{"compound": "LiMgPS4", "space_group": "I-4", "method": "r²SCAN + SOC", "r2SCAN band gap with spin-orbit coupling [eV]": 3.10}
{"compound": "In₄I₃Cl", "space_group": "Cmmm", "method": "r²SCAN + SOC", "r2SCAN band gap with spin-orbit coupling [eV]": 0.92}
{"compound": "C₁₈H₁₅ClN₂", "space_group": "P1̄", "method": "r²SCAN + SOC", "r2SCAN band gap with spin-orbit coupling [eV]": 2.48}
{"compound": "Mg2Cd2Te3Se", "space_group": "C2", "method": "r²SCAN + SOC", "r2SCAN band gap with spin-orbit coupling [eV]": 1.81}
{"compound": "RhScBa₃O₆", "space_group": "R3̄c", "method": "r²SCAN + SOC", "r2SCAN band gap with spin-orbit coupling [eV]": 2.65}
{"compound": "NaCl-type sodium hydride", "method": "r²SCAN + SOC", "r2SCAN band gap with spin-orbit coupling [eV]": 4.40}
{"compound": "Rb2Mg2TeO6", "space_group": "C2/m", "method": "r²SCAN + SOC", "r2SCAN band gap with spin-orbit coupling [eV]": 3.73}
{"compound": "Tl3YSc2Te6", "space_group": "C2/m", "method": "r²SCAN + SOC", "r2SCAN band gap with spin-orbit coupling [eV]": 0.26}
{"compound": "Li2Ag2MgCl6", "space_group": "C2/m", "method": "r²SCAN + SOC", "r2SCAN band gap with spin-orbit coupling [eV]": 3.52}
{"compound": "TaInRa₂O₆", "space_group": "Fm3̄m", "method": "r²SCAN + SOC", "r2SCAN band gap with spin-orbit coupling [eV]": 4.55}
{"compound": "Sr2(Cl2)(SeO4)2", "space_group": "C2/m", "method": "r²SCAN + SOC", "r2SCAN band gap with spin-orbit coupling [eV]": 2.71}
{"compound": "In₂Ba₃As₄", "space_group": "Pnnm", "method": "r²SCAN + SOC", "r2SCAN band gap with spin-orbit coupling [eV]": 0.43}
{"compound": "tin disulfide", "space_group": "R3̄m", "method": "r²SCAN + SOC", "r2SCAN band gap with spin-orbit coupling [eV]": 1.71, "lab value": "SnS2 (P-3m1): band gap 2.22 eV (single crystal, n-type, grown by chlorine vapor transport)"}
{"compound": "V₈Tl₂O₂₁", "space_group": "C2/m", "method": "r²SCAN + SOC", "r2SCAN band gap with spin-orbit coupling [eV]": 1.34}
{"compound": "C₆H₈F₅NS", "space_group": "P1̄", "method": "r²SCAN + SOC", "r2SCAN band gap with spin-orbit coupling [eV]": 3.89}
{"compound": "Rb₄BrClF₂", "space_group": "Imma", "method": "r²SCAN + SOC", "r2SCAN band gap with spin-orbit coupling [eV]": 5.04}